DFT results

Formula; Symmetry; Case; Method; Remark; Surface formation energy [J/m²]
V2MoO6(100) slab; P42/mnm; 9.3 Å thick layer; DFT-PBEsol; doubtful; 0.87
PdFeTe2; P-3m1; (10-10) surface, 10.3 Å film; r2SCAN+rVV10; doubtful: it includes the strain energy of another functional's geometry; 0.64
GdCo2B2C(100) slab; I4/mmm; 7.0 Å thick layer; DFT-PBEsol; -; 2.46
CoRhF6(11-20) slab; R-3; 5.0 Å thick layer; DFT-PBEsol; -; 0.83
La2Ni3Si2(001) slab; C2/m; 17.8 Å thick layer; WC; doubtful: it includes the strain energy of another functional's geometry; 1.78
HfRhCuZn(110) slab; F-43m; 4.4 Å thick layer; SOGGA; doubtful: it includes the strain energy of another functional's geometry; 1.85
ZrTaC2(100) slab; P4/nmm; 9.6 Å thick layer; DFT-HSE06; doubtful: it includes the strain energy of another functional's geometry; 3.47
BeZn3S2Se2(11-20) slab; R3m; 3.8 Å thick layer; r2SCAN+D3(BJ)-ATM; -; 0.48